compound, case, method, remark, Hf 4f7/2 relative binding energy (substrate line set to zero) [eV], initial-state contribution to the substrate-referenced hafnium 4f7/2 binding-energy shift [eV], final-state contribution to the Hf 4f7/2 core-level shift relative to the substrate peak [eV]
hydroxyl-covered monoclinic HfO2(-111) with OH densities of 2.3 nm⁻² (terminal) and 2.3 nm⁻² (bridging), "surface Hf atom (bonded to 6 O, and to C and Zn of the adsorbate; 1.6 Å below the adsorbate-free surface's top heavy atom) beside intact adsorbed ZnMe2, adsorption density 0.76 nm⁻²", r2SCAN ΔSCF on r2SCAN+rVV10 geometries, "its lab check passed, but had no case like this; less sure for a transition metal in a compound", 0.18, 0.16, 0.02